{"compound": "hcp Ar", "space_group": "P6_3/mmc", "method": "HSE06+BSE", "binding energy of the lowest direct exciton [eV]": 2.526, "energy of the lowest bright exciton [eV]": 7.653, "refractive index at 589 nm with excitons": 1.390, "lab value": "Ar (solid, Fm-3m): exciton binding energy = 2.08 eV (20 K, n = 1 exciton, including central cell correction, vacuum ultraviolet reflectance), refractive index = 1.29 (at 488 nm, 60 K)"}
{"compound": "C2H8MgN2O4S2", "space_group": "P2_1/c", "method": "HSE06+BSE", "binding energy of the lowest direct exciton [eV]": 2.330, "energy of the lowest bright exciton [eV]": 4.504, "refractive index at 589 nm with excitons": 1.729}
{"compound": "AsCaS3", "space_group": "R-3", "system": "keeping the CaPS3 lattice", "method": "HSE06+BSE", "binding energy of the lowest direct exciton [eV]": 0.554}
{"compound": "Nb4O12PbSr", "space_group": "P2/m", "system": "keeping the BaSrNb4O12 lattice", "method": "HSE06+BSE", "binding energy of the lowest direct exciton [eV]": 0.581, "refractive index at 589 nm with excitons": 2.406}
{"compound": "O4ScY", "space_group": "Cm", "system": "(001) in-plane biaxial strain of +1%, no out-of-plane cell relaxation", "method": "HSE06+BSE", "binding energy of the lowest direct exciton [eV]": 1.105, "energy of the lowest bright exciton [eV]": 4.294, "refractive index at 589 nm with excitons": 2.118}
{"compound": "zircon LuO4V", "system": "(001) in-plane biaxial strain of +3%, no out-of-plane cell relaxation", "method": "HSE06+BSE", "remark": "doubtful", "binding energy of the lowest direct exciton [eV]": 1.266, "energy of the lowest bright exciton [eV]": 3.962, "refractive index at 589 nm with excitons": 2.137}
{"compound": "Ag3GeF7", "space_group": "R3m", "system": "on the lattice of Ag3TiF7", "method": "HSE06+BSE", "binding energy of the lowest direct exciton [eV]": 0.942}
{"compound": "BN", "space_group": "P-6m2", "system": "+3% strain along [1-100], no Poisson relaxation", "method": "HSE06+BSE", "binding energy of the lowest direct exciton [eV]": 0.639, "energy of the lowest bright exciton [eV]": 4.993, "refractive index at 589 nm with excitons": 2.198, "lab value": "unstrained BN (4-coordinated): refractive index = 2.117 (at 589 nm); unstrained BN (hexagonal, P63/mmc): exciton binding energy = 130 meV"}
{"compound": "AsMg2O6Y", "space_group": "R3", "system": "R3 atomic arrangement with 100% mixed pairs", "method": "HSE06+BSE", "binding energy of the lowest direct exciton [eV]": 1.161, "energy of the lowest bright exciton [eV]": 5.390, "refractive index at 589 nm with excitons": 1.924}
{"compound": "C7H7NO3S", "space_group": "P-1", "method": "G0W0+BSE", "binding energy of the lowest direct exciton [eV]": 1.993, "energy of the lowest bright exciton [eV]": 3.361}
{"compound": "O12WY6", "space_group": "R-3", "method": "G0W0+BSE", "binding energy of the lowest direct exciton [eV]": 1.243, "energy of the lowest bright exciton [eV]": 4.564, "refractive index at 589 nm with excitons": 2.013}
{"compound": "O2Se", "space_group": "Pmc2_1", "method": "HSE06+BSE", "binding energy of the lowest direct exciton [eV]": 1.234, "energy of the lowest bright exciton [eV]": 4.281, "refractive index at 589 nm with excitons": 2.109, "lab value": "O2Se (P42/mbc): refractive index = 1.76 (at 589 nm)"}
{"compound": "AgBaO4Sb", "space_group": "P-42c", "method": "HSE06+BSE", "binding energy of the lowest direct exciton [eV]": 0.836, "energy of the lowest bright exciton [eV]": 2.242, "onset of strong absorption (10 per μm) [eV]": 2.241}
{"compound": "N", "space_group": "C2/m", "method": "HSE06+BSE", "binding energy of the lowest direct exciton [eV]": 6.397, "energy of the lowest bright exciton [eV]": 7.646, "refractive index at 589 nm with excitons": 1.397, "lab value": "N2 (solid): refractive index = 1.22 (4 K)"}
{"compound": "C6H7FO3", "space_group": "P1", "method": "HSE06+BSE", "binding energy of the lowest direct exciton [eV]": 2.480, "energy of the lowest bright exciton [eV]": 5.890, "refractive index at 589 nm with excitons": 1.647}
{"compound": "O2Zn", "space_group": "Pa-3", "method": "HSE06+BSE", "binding energy of the lowest direct exciton [eV]": 1.326, "energy of the lowest bright exciton [eV]": 3.208, "reflectance at 589 nm [%]": 10.29, "refractive index at 589 nm": 1.945}